Simulation summary

Q: What does VASP (PBEsol with hybrid band edges) give for ZnO doped with lithium (10^15.3 cm⁻³) and fluorine (10^17.8 cm⁻³) and annealed at 950 °C following growth at 1000 °C in 10^0 bar of hydrogen with anion share 1 (remark: hydrogen from H2 or its compound with the anion, whichever gives it the lower chemical potential)?
A: The Fermi level at 300 K is 2.95 eV, the log10 of the solubility per cm³ is 20.61 and the supersaturation is 0.0767 eV.

Q: What does our DFT code (r2SCAN) give for a crystal of GeO2 with gallium doping of 10^18 per cm³, thermally annealed at 1300 °C following 1300 °C growth at anion share 1 under hydrogen at 10^0 bar (remark: hydrogen from H2 or its compound with the anion, whichever gives it the lower chemical potential)?
A: The Fermi level at 300 K is 0.118 eV, the acceptor level is 0.112 eV, the log10 of the solubility per cm³ is 20.78 and the supersaturation is -1.75 eV.

Q: What does our DFT code (r2SCAN) give for GaN containing 10^18 Mg atoms/cm³, grown at 1050 °C and anion richness 1 (0 = anion-poor, 1 = anion-rich)?
A: The Fermi level at 300 K is 0.171 eV.